Simulation summary

We ran r2SCAN with spin–orbit coupling on electrons as charge carriers in BaMg4Ge3 (space group P4/mmm) (remark: The undoped crystal's own electrons and holes change the coefficient by 10 μV/K or more up to 10²⁰ per cm³ at 300 K, up to 10²⁰ at 600 K and up to 10²⁰ at 900 K, and the second set's often at heavier doping and lower temperature too. Those values, of which some even have their sign reversed, hang on the overlap, and on giving electrons and holes the same relaxation time. r2SCAN can close a real gap. HSE06 gives these bands no gap) and found that its Seebeck coefficient at 300 K (doping 1e+18 per cm³) is 31 μV/K, its Seebeck coefficient at 300 K (doping 1e+19 per cm³) is 30 μV/K, its Seebeck coefficient at 300 K (doping 1e+20 per cm³) is 10 μV/K and its Seebeck coefficient at 300 K (doping 1e+21 per cm³) is -21 μV/K.